First-principles data

With r²SCAN, we obtain for NiMgSc (space group Cmcm, No. 63) an occupation n_3d per Sc atom of 2.0, an occupied Sc 3d band centre relative to EF of -1.94 eV, an occupation n_3d per Ni atom of 8.9 and an occupied Ni 3d band centre relative to EF of -2.04 eV. Calculations on Ga5Zn12Ca2 (space group R-3m, No. 166) with r²SCAN yield a mean Bader atomic volume of calcium of 14.0 Å^3, a mean Bader atomic volume of zinc of 16.5 Å^3 and a mean Bader atomic volume of gallium of 17.6 Å^3. With r²SCAN, we obtain for PdHgCs2F6 (space group I4/mmm, No. 139) an atomic volume of 19.3 Å^3/atom. Calculations on La2NiAg (space group P21/m) with r²SCAN yield a shear modulus μ of 10.4 GPa, an E-modulus of 29.2 GPa, a Poisson's ratio (μ) of 0.41, a density of 7.12 g/cm3, an inverse volume compressibility of 51.1 GPa and an A^U of 0.92.